Simulation summary

Task: estimate the r2SCAN result for murdochite-type Mg6MnO8.
Answer: energy of formation -2.82 eV/atom

Q: What does r2SCAN give for DyMgPd (P-62m)?
A: The ratio of the second-greatest to the greatest of the three principal plasma energies is 0.67, the share of sunlight that a flat surface absorbs is 35 %, the transmittance of daylight through a film 10 nm thick is 33 %, the plasmonic quality −ε1/ε2 at 633 nm is 0.55, the reflectance at 633 nm is 63 % and the contrast of the reflectance between polarisations at 633 nm is 2 points.